Formula; Theory; Remark; ΔE_diss(0 K) [eV]
F⁺ elimination from SiH2FI⁺ in vacuum to yield SiH2I; ωB97M-V//ωB97X-D3(BJ); not checked against measurements; 14.18
the gas-phase dissociation In(O2CH)3⁻ → In(O2CH)2⁻ + O2CH; ωB97M-V//ωB97X-D3(BJ); not checked against measurements; 2.62